With r2SCAN, we obtain for VW4B3 (space group Cmcm) an adhesion work on the Cu(001) surface (r2SCAN meta-GGA) of 3.51 J/m2.